Computed values

δ′-Ti2N | r2SCAN | minimum matching area on GaN(0001) within 2% lattice mismatch 140 Å² | strain ε at the optimal simple lattice match with GaN(0001) 7.8 %